Simulation summary

Calculations on PtCuZn2 in P4/mmm with r2SCAN yield a density of states at the Fermi level of 0.33 per eV per atom.